Within DFT (r2SCAN), Na6IrO6 in R-3 is found to have an Ir quadrupolar coupling constant CQ (absolute value) of 0.511 MHz and a highest nuclear quadrupole resonance frequency of iridium of 0.255 MHz.
Within DFT (r2SCAN), F11Ir2Rb in Ibam is found to have an Ir quadrupolar coupling constant CQ (absolute value) of 41.5 MHz and a highest nuclear quadrupole resonance frequency of iridium of 20.9 MHz.
CoIr in Pmma was studied in DFT (r2SCAN), where its Ir quadrupolar coupling constant CQ (absolute value) equals 167 MHz and its highest nuclear quadrupole resonance frequency of iridium equals 87.2 MHz.
Ni2AuAl2 in P4/mbm was studied in DFT (r2SCAN), where its Au quadrupolar coupling constant CQ (absolute value) equals 113 MHz and its highest nuclear quadrupole resonance frequency of gold equals 56.6 MHz.
AuBr2Cs in R-3m was studied in r2SCAN+rVV10, where its Au quadrupolar coupling constant CQ (absolute value) equals 507 MHz and its highest nuclear quadrupole resonance frequency of gold equals 254 MHz.
Within DFT (r2SCAN), Ir2MoTi3 in P4/mmm is found to have an Ir quadrupolar coupling constant CQ (absolute value) of 385 MHz and a highest nuclear quadrupole resonance frequency of iridium of 193 MHz.
Ca3IrN3 in P63/m was studied in DFT (r2SCAN), where its Ir quadrupolar coupling constant CQ (absolute value) equals 151 MHz and its highest nuclear quadrupole resonance frequency of iridium equals 75.7 MHz.
V2Os2Al in I4/mmm was studied in DFT (r2SCAN), where its Os quadrupolar coupling constant CQ (absolute value) equals 81.0 MHz and its highest nuclear quadrupole resonance frequency of osmium equals 40.5 MHz.
InLi4O6Os in C2 was studied in DFT (r2SCAN), where its Os quadrupolar coupling constant CQ (absolute value) equals 44.4 MHz and its highest nuclear quadrupole resonance frequency of osmium equals 22.7 MHz.
Within DFT (r2SCAN), AlAu2Mg in P6_3/mmc is found to have an Au quadrupolar coupling constant CQ (absolute value) of 97.8 MHz and a highest nuclear quadrupole resonance frequency of gold of 48.9 MHz.
Within DFT (r2SCAN), LaPdAgAu in R3m is found to have an Au quadrupolar coupling constant CQ (absolute value) of 241 MHz and a highest nuclear quadrupole resonance frequency of gold of 121 MHz.
Within DFT (r2SCAN), AlAuSrZn2 in I4mm is found to have an Au quadrupolar coupling constant CQ (absolute value) of 86.1 MHz, a highest nuclear quadrupole resonance frequency of gold of 43.1 MHz and an asymmetry parameter of the electric field gradient at Zn of 0.01.
GeIr2Mg2 in Immm was studied in DFT (r2SCAN), where its Ir quadrupolar coupling constant CQ (absolute value) equals 720 MHz and its highest nuclear quadrupole resonance frequency of iridium equals 360 MHz.
Within DFT (r2SCAN), Ca8CuZn2 in C2/m is found to have a Zn quadrupolar coupling constant CQ (absolute value) of 7.37 MHz and a highest nuclear quadrupole resonance frequency of zinc of 2.17 MHz.
Within r2SCAN+rVV10, BaBr8Ga2Hg in R-3 is found to have a Hg quadrupolar coupling constant CQ (absolute value) of 2.33 MHz and a highest nuclear quadrupole resonance frequency of mercury of 1.17 MHz.
LaIrPd2Al4 in R-3m was studied in DFT (r2SCAN), where its Ir quadrupolar coupling constant CQ (absolute value) equals 29.1 MHz and its highest nuclear quadrupole resonance frequency of iridium equals 14.6 MHz.